First-principles data

Compound	Symmetry	System	Theory	Remark	Average volume per atom [Å³/atom]
Ti4NiPt3Ge4	P-43m	-	MS0	-	16.7
BaInGe	Pnma	-	r²SCAN	doubtful	30.3
MoPt2Cu	P4/mmm	-	EAM (force field)	-	14.3
ZrAgIn	F-43m	-	PET-MAD-S 1.6 (machine-learned potential)	-	22.8
RbNaMgO2	C2/c	at 15 GPa	GGA-PBEsol	-	13.2
ordered TiS1.25Te0.75	P3m1	-	DFT-LDA	-	20.7
ZrPt2	I4/mmm	-	BLYP	-	18.8
TaPdGeSi	Pmn21	-	GGA-PBEsol	-	15.7